Simulation summary

[transition-state theory on r2SCAN+rVV10] amorphous SiO₂ with 4.1 OH per 100 Å² of surface, reaction O-H* + RuCpEt(CO)2 → O-RuEt(CO)2* + CpH (RuCpEt(CO)2 = dicarbonyl(cyclopentadienyl)(ethyl)ruthenium) at a full inhibitor layer of (dimethylamino)trimethylsilane (bound by SiMe3(NMe2) + H* → SiC3H9* + C2H7N; 2.8 per nm²), surface cell area 1.45 nm², p = 10 Pa (remark: not checked against measurements; one patch of a glass that a learned potential made; the separated products may be too high; the slab has a lower form; with estimated vibrations): k_B T² d ln k_des/dT for the gaseous product at 250 °C = 0.55 eV, lg(A/s⁻¹), desorption of the gaseous product, T = 250 °C = 16.6, 250 °C desorption rate constant of the gaseous product, as log10(k/s⁻¹) = 11.3
[transition-state theory on ωB97M-V//r2SCAN+rVV10] NH₂/NH-terminated amorphous Si₃N₄ (4.3 NH₂/nm², 4.3 NH/nm²), reaction N-H* + HfCp2Cl2 → N-Hf(C5H5)2Cl* + HCl (HfCp2Cl2 = dichlorobis(cyclopentadienyl)hafnium), surface cell area 1.16 nm², p = 10 Pa (remark: not checked against measurements; its edge-sharing tetrahedra may be unusually reactive; one patch of a glass that a learned potential made; the adsorbed by-product has given its proton to another atom; the slab has a lower form): k_B T² d ln k_des/dT for the gaseous product at 250 °C = 1.06 eV, 250 °C desorption rate constant of the gaseous product, as log10(k/s⁻¹) = 6.3